Simulation summary

4H-SiC (P63mc), Mg on Si's site next to Ti on Si's site, 4H polytype, charge -1, spin 1/2, on the quasi-cubic site of Si and the quasi-cubic site of Si, about C1 symmetry, nucleus: C with 4 Si at 1.88 to 1.90 Å, 2.86 Å from the atom with the most spin / r2SCAN on HSE06 geometries (remark: in a test radical the isotropic part was over 25% off the all-electron value) / isotropic ¹³C hyperfine coupling a: 18.0 MHz / axial ¹³C hyperfine coupling b (A∥ = a + 2b): 7.27 MHz
C (Fd-3m), Be on C's site next to a vacancy of C, charge -1, spin 1/2, about Cs symmetry, nucleus: C with 3 C at 1.51 to 1.53 Å, 2.69 Å from the atom with the most spin, mean of 2 alike / PBEsol on HSE06 geometries / isotropic ¹³C hyperfine coupling a: 50.9 MHz / axial ¹³C hyperfine coupling b (A∥ = a + 2b): 10.0 MHz / net spin on the atom (in its Voronoi cell): 0.091 electrons
monoclinic hafnium(IV) oxide, Nb_Hf–C_O, charge 0, spin 1/2, on the O site with 4 Hf at a mean 2.20 Å, about C1 symmetry, nucleus: C with 1 Nb at 2.00 Å and 3 Hf at 2.26 to 2.37 Å, part of the defect and with the most spin / HSE06 (remark: this charge is never the stable one) / isotropic ¹³C hyperfine coupling a: 31.8 MHz / axial ¹³C hyperfine coupling b (A∥ = a + 2b): 56.9 MHz / net spin on the atom (in its Voronoi cell): 0.696 electrons / net s spin on the atom (in its PAW sphere): 0.016 electrons / net p spin on the atom (in its PAW sphere): 0.340 electrons